DFT results

hybrid DFT (HSE06) run on Na2PbI4 in Cmmm finished: formation enthalpy = -1.20 eV/atom
DFT-PBEsol run on Mn2Pd3AgAu5 in Cm finished: formation enthalpy = -0.13 eV/atom
DFT (r2SCAN) run on Ta3TiCu6Ga2 in Cm finished: formation enthalpy = 0.02 eV/atom
rVV10 run on SnB2O3F2 in P31m finished: formation enthalpy = -2.48 eV/atom
DFT-PBEsol run on NbV3As4Te4 in C2 finished: formation enthalpy = -0.36 eV/atom
DFT (r2SCAN) run on Hf3MnN in Cmcm finished: formation enthalpy = -0.77 eV/atom
PET-OMAD-S (machine-learned potential) run on Hf4Zr3Ti3CuRh in R3m finished: formation enthalpy = -0.08 eV/atom
DFT (r2SCAN) run on MgZr3Sc3Sn in Pm finished: formation enthalpy = -0.19 eV/atom
r2SCAN+SOC run on Ti2NbB4 in Immm (remark: doubtful: it includes the strain energy of another functional's geometry) finished: formation enthalpy = -0.95 eV/atom
PET-MAD-S 1.6 (machine-learned potential) run on Mg2Cd3Se2Te3 in Cm finished: formation enthalpy = -0.89 eV/atom
PET-MAD-S 1.6 (machine-learned potential) run on V3Mo2Ru in Cmmm finished: formation enthalpy = -0.27 eV/atom
r2SCAN+rVV10 run on CaIn2O4 in Cmcm (remark: doubtful: it includes the strain energy of another functional's geometry) finished: formation enthalpy = -2.32 eV/atom
DFT (r2SCAN) run on SrCaPd6Ga in Cm finished: formation enthalpy = -0.64 eV/atom
DFT (r2SCAN) run on Sn5Ge2Si5 in Pm finished: formation enthalpy = 0.16 eV/atom
SOGGA run on Ba2Co2SiGe in Imma (remark: doubtful: it includes the strain energy of another functional's geometry) finished: formation enthalpy = -0.46 eV/atom
HSE06+D3(BJ) run on HfSeTe in Pm, two-dimensional structure, 1-layer slab (remark: doubtful: it includes the strain energy of another functional's geometry) finished: formation enthalpy = -1.06 eV/atom
GAM run on LaNiCu2 in P-1 (remark: doubtful: it includes the strain energy of another functional's geometry) finished: formation enthalpy = -0.04 eV/atom
DFT-PBEsol run on Ru2PN3 in Pm finished: formation enthalpy = 0.08 eV/atom
DFT (r2SCAN) run on LaZnSi in P-6m2 finished: formation enthalpy = -0.72 eV/atom
hybrid DFT (HSE06) run on ScZrFeSi2 in C2/m finished: formation enthalpy = -0.62 eV/atom
DFT (r2SCAN) run on Cs3RbRhO4 in Cm finished: formation enthalpy = -1.31 eV/atom
hybrid DFT (HSE06) run on Cu8LiZn5 in C2/m (remark: doubtful: it includes the strain energy of another functional's geometry) finished: formation enthalpy = -0.09 eV/atom
r2SCAN+D3(BJ) run on Zr5TaZn4 in P4/mmm finished: formation enthalpy = -0.23 eV/atom
DFT (LDA) run on CaMgGa2Al in I-4m2 (remark: doubtful: it includes the strain energy of another functional's geometry) finished: formation enthalpy = -0.38 eV/atom